Within r2SCAN, La2YAu2 (P4/mbm) is found to have a cell volume per atom of 28.2 Å^3/atom.